{"formula": "hafnium ditelluride", "sg": "P-3m1", "xc": "r2SCAN meta-GGA", "reflectance difference between polarizations at 633 nm [points]": 34, "average interband ε_2 from 800 to 2500 nm": 11.1, "average 700–1350 nm optical absorption per particle volume for a small spherical nanoparticle in water [μm² per μm³]": 3.4, "average 400–700 nm optical absorption per particle volume for a small spherical nanoparticle in water [μm² per μm³]": 19.9}
{"formula": "Sc6Se5S", "sg": "C2/m", "case": "(10-1) surface", "xc": "r2SCAN meta-GGA", "workfunction [eV]": 2.94}